Task: estimate the a model fitted to full electron-phonon transport (PBEsol, on bands fitted to HSE06's, with spin-orbit coupling) result for cubic BN in F$\bar{4}$3m (carriers: holes).
Answer: optimal orientation-averaged p-type S²σ from a model fitted to full e-ph matrix elements 200 μW/(cm K²)